First-principles data

At the harmonic transition-state theory on optB88-vdW//rev-vdW-DF2 level, the reaction Mo(C6H6)(CO)2* → Mo(C6H6)(CO)* + CO* on Mo(110) (remark: the same calculation in rev-vdW-DF2 missed its lab check on barriers; close to its periodic image, so may depend on the cell's size; the saddle has no imaginary mode on a rigid slab; the barrier may be too low, as DFT didn't follow the whole path) shows a log10 of the reverse rate coefficient in s⁻¹ per surface site at 300 °C, for unit coverages of the reacting species of 6.9. According to harmonic transition-state theory on RPBE//rev-vdW-DF2, the reaction Ru(chd)(CO)3* → Ru(cyclo[CH2CHCHCHCHCH])(CO)3* + H* on Ru(0001) precovered with 5.0 O per nm² (1.59 nm² cell, chd: 1,3-cyclohexadiene) (remark: the barrier may be too high, as the path starts above the reactants' lowest state; may be too fast, as any rise to the separated fragments isn't counted) has a log10 of the forward rate constant in s⁻¹ at 200 °C of 2.7, a log10 of the forward rate constant in s⁻¹ at 300 °C of 4.7, a log10 of the forward rate constant in s⁻¹ at 400 °C of 6.2 and a log10(reaction probability per collision from the gas) at 300 °C, site blocking by the layer ignored of -14.2. According to r2SCAN+rVV10//PBE0-D3(BJ), the gas-phase reaction Co(CO)3(NO) → Co(CO)2(NO) + CO (remark: the same calculation in ωB97M-V missed its lab check) has a 298 K enthalpy of reaction of 191.2 kJ mol⁻¹. At the r2SCAN+rVV10 level, tris(acetylacetonato)ruthenium adsorbed on a full inhibitor layer of acetic acid (bound by AcOH + NH2* → C2H3O2* + NH3; 4.3 per nm²), less one molecule per cell, on a-Si3N4 with 4.3 NH2/nm² and 4.3 NH/nm² (1.16 nm² cell) (remark: not checked against measurements; one patch of a glass that a learned potential made; the slab has a lower form) shows an energy change on adsorption of the intact molecule (negative if bound) of -1.18 eV.